DFT results

Q: What does PBEsol give for Ra2ZrSnO6 in Fm-3m (+1% biaxial strain parallel to (001))?
A: The calculated band gap is 3.67 eV.

Task: estimate the PET-OMat-S (machine-learned potential) result for KNaBaSn in F-43m (remark: without LO-TO splitting).
Answer: top optical phonon 129 cm-1

Task: estimate the PET-MAD-S 1.6 (machine-learned potential) result for Pb4ZnS2Te3 in R3m.
Answer: volume 37.7 Å³/atom

Task: estimate the HSE06 result for Pb6S5 in C2/m.
Answer: lowest optical phonon at the zone centre (negative if imaginary) -61.49 cm⁻¹

Task: estimate the r²SCAN+D3(BJ)-ATM result for Ga2Se2S in Cm.
Answer: volume 22.3 Å³/atom

Q: What does MACE-MPA-0 (machine-learned potential) give for Ru2Ga2Ge in P-3m1 (remark: without LO-TO splitting)?
A: The top optical phonon is 232 cm-1.

Task: estimate the HSE06 result for Ag2TiS3 in Cc.
Answer: volume 23.0 Å³/atom

Q: What does LDA give for ordered In0.25Ga0.75P in P3m1 (-1.2% biaxial strain parallel to (10-10))?
A: The calculated band gap is 0.72 eV.

Task: estimate the TPSS result for Ti3W2Ru in P4/mmm.
Answer: density of states within about 0.2 eV of the Fermi level 1.094 states/eV per atom

Task: estimate the SevenNet-0 (machine-learned potential) result for Cu2HgSnSe2Te2 in Fmm2 (+0.5% uniaxial deformation along [010]).
Answer: volume 28.5 Å³/atom

Q: What does optB88-vdW give for Y3N2 in P-3m1?
A: The volume is 18.3 Å³/atom.

Q: What does r2SCAN give for BaMg2AgGe in I4mm?
A: The energy of formation is -0.41 eV/atom.

Task: estimate the Stillinger-Weber (force field) result for ordered Cd0.5Zn0.5S0.25Se0.75 in P3m1.
Answer: bulk modulus 64 GPa

Task: estimate the PET-OMAD-S (machine-learned potential) result for TiNbGe in P4/nmm.
Answer: energy relative to the P-62m structure 61.58 meV/atom

Task: estimate the PBEsol result for VMoSi3Ge in Cm.
Answer: lowest optical phonon at the zone centre (negative if imaginary) 186.0 cm⁻¹

Task: estimate the r2SCAN result for GaIn4P2As3 in Imm2 (+3% biaxial strain in the (001) plane).
Answer: energy relative to the unstrained cell 12.50 meV/atom and mean in-plane stress, positive in tension 2.468 GPa

Q: What does DSH give for InHBr in Immm?
A: The calculated smallest direct gap is 2.672 eV.

Q: What does SevenNet-0 (machine-learned potential) give for Nb4CuGa in I422?
A: The lowest optical phonon at the zone centre (negative if imaginary) is 74.06 cm⁻¹.

Q: What does PBEsol give for Na2CaCd2Te4 in C2/m?
A: The mean electron mass is 0.18 m_e.

Q: What does PET-MAD-S 1.6 (machine-learned potential) give for K2CaCdSb2 in P-4m2 (+2.4% uniaxial strain along [100]) (remark: without LO-TO splitting)?
A: The top optical phonon is 204 cm-1.

Q: What does PBEsol+D3(BJ) give for beryllium telluride in P42/mnm?
A: The calculated smallest direct gap is 2.185 eV.
In the lab, BeTe (F-43m) shows a smallest direct gap of 4.1 eV (298 K).

Q: What does MACE-MPA-0 (machine-learned potential) give for Lu2PdZnO6 in R-3?
A: The volume is 12.2 Å³/atom.

Task: estimate the r2SCAN result for RuPt in P4/mmm (remark: doubtful).
Answer: energy of mixing from Pt and Ru in the Fm-3m structure 19.66 meV/atom

Q: What does DD-RSH-CAM give for ordered Cs0.5Li0.5CuBr2 in I222 (+1% axial strain along [100] at fixed cross-section) (remark: doubtful: the differences between the cells may be largely numerical noise or rounding)?
A: The calculated smallest direct gap is 6.510 eV.

Q: What does PBEsol give for LuAuF6 in R-3 (keeping the YAuF6 lattice)?
A: The mean distance to the nearest neighbour is 2.108 Å and the mean distance from the Lu site to its 6 nearest neighbours is 2.107 Å.

Task: estimate the r2SCAN result for Ti3C2Ge in P63/mmc (+0.8% biaxial strain in the (0001) plane).
Answer: lattice constant a 3.115 Å, lattice constant c 17.72 Å, density 5.356 g/cm³, mean distance to the nearest neighbour 2.223 Å, shortest distance from C to its first shell of neighbours 2.095 Å and longest distance from C to its first shell of neighbours 2.207 Å
As measured, unstrained Ti3C2Ge (P63/mmc) has a = 3.07, c = 17.76 Å and a density of 5.55 g/cm³.

Task: estimate the r2SCAN result for VFeIrNi in P-1 (remark: doubtful).
Answer: calculated band gap 0.00 eV

Task: estimate the MACE-MPA-0 (machine-learned potential) result for NiCo3 in Pmmm.
Answer: volume 10.9 Å³/atom

Q: What does r2SCAN give for chromium(III) sulfide in R-3c?
A: The density is 3.886 g/cm³, the mean distance to the nearest neighbour is 2.389 Å, the lattice constant a is 6.037 Å, the lattice constant c is 16.26 Å and the mean distance from the S site to its 4 nearest neighbours is 2.407 Å.
Experimentally, Cr2S3 (phase not stated) has a density of 3.77 g/cm³ (292 K).

Q: What does HSE06 give for NaHF in C2/m (remark: doubtful: it includes the strain energy of another functional's geometry)?
A: The energy of formation is -1.82 eV/atom.

Task: estimate the HSE06 result for CuNiGe3O8 in Cm.
Answer: lowest optical phonon at the zone centre (negative if imaginary) 158.2 cm⁻¹

Q: What does HSE06 give for Cu2ZrBi2 in P-3m1?
A: The volume is 24.0 Å³/atom.